Simulation summary

Within DFT (r2SCAN), ScBeB2 in P-3m1 is found to have a formation energy of -0.30 eV per atom.
Within r2SCAN+U, V2CaO4 in No. 14 is found to have a shear modulus of elasticity of 101 GPa and a Young's modulus of elasticity of 257 GPa.
MgNa3As in No. 164 was studied in DFT (r2SCAN), where its theoretical Eg equals 0.00 eV.
Within hybrid DFT (HSE06), La2(SeO3)3 in P-1 is found to have an a-axis lattice thermal conductivity at 300 K (BTE, HSE06) of 1.11 W m-1 K-1, a b-axis lattice thermal conductivity at 300 K (HSE06, phonon BTE) of 1.13 W m-1 K-1, a HSE06 κph(300 K) along the crystallographic c axis from the Peierls–Boltzmann equation of 1.17 W m-1 K-1, a phonon mean free path at 50% cumulative lattice thermal conductivity at 300 K (BTE, HSE06) of 11.3 nm, a HSE06-BTE average κ_lat at 300 K with no isotope scattering of 1.09 W m-1 K-1 and a 4-phonon scattering normalised by total scattering for heat-transporting modes at 300 K (phonon Boltzmann equation, HSE06 hybrid DFT) of 10.2 %.